First-principles data

Calculations on a surface Zr atom (bonded to 6 O, and to Cl of the adsorbate; 1.5 Å below the adsorbate-free surface's top heavy atom; one of 2 alike) beside intact adsorbed AlCl3 on hydroxylated monoclinic ZrO2(-111), with 4.5 bridging OH per nm² (coverage 0.75 per nm²) with HSE06 ΔSCF on r²SCAN+rVV10 geometries (remark: its lab check passed, but had no case like this; its calibration, in a metal, may not carry over; a bond of the surface opens; less sure for a transition metal in a compound) yield a core-level Zr 3d5/2 binding energy (from the vacuum level of the adsorbate-free surface, calibrated to one measured line) of 186.18 eV.